First-principles data

α-quartz SiO2 (P3221), interstitial C, net spin 0 μB at charge +2 and 1 μB at charge +1 by DD-r2SCAN (remark: the same atoms are lower as another defect; one charge is never the lowest (negative U); one vibration describes it poorly; such values missed their lab check) => electron–phonon coupling strength (Huang–Rhys factor) in charge state +2, from the geometry of charge state +1 74, ħω_eff, charge state q = +2, along the +2/+1 configuration coordinate 59 meV, electron–phonon coupling strength (Huang–Rhys factor) in charge state +1, from the geometry of charge state +2 46, ħω_eff, charge state q = +1, along the +2/+1 configuration coordinate 48 meV
HfO2 (Pca21), vacancy of Hf, net spin 0 μB at charge -2 and 1 μB at charge -3, in a metastable form at charge -3 by DD-r2SCAN (remark: a lower electronic state was found; one charge is never the lowest (negative U); one vibration describes it poorly; from an extrapolated curve; such values missed their lab check) => electron–phonon coupling strength (Huang–Rhys factor) in charge state -3, from the geometry of charge state -2 99